Computed values

When a RbLiZnO2(100) slab in C2/m (14.3 Å thick film) is calculated with HSE06, the calculated Eg^dir is 2.790 eV. We ran r2SCAN+rVV10 on a neutral W vacancy defect in Ta2NbWS8 in P3m1 (cell size N_atoms = 48) (remark: doubtful: the cells may differ in a second way, such as a distortion that only some of them made, so their differences needn't come from the stated change) and found that its N(E) within ~0.4 eV of EF is 0.595 states/eV per atom. We ran r²SCAN on neutral Ta on the Co site in TaCo2Cu in P4/mmm (cell size N_atoms = 32) and found that its N(E) within ~0.4 eV of EF is 0.467 states/eV per atom. We ran r²SCAN on a neutral P vacancy (7-fold site) in Ca2Mg2CuP3 in P63/mmc (48-atom cell) and found that its average outward movement of the atoms coordinating the defect site is 0.005 angstrom and its maximum change in position of a host atom is 0.172 angstrom.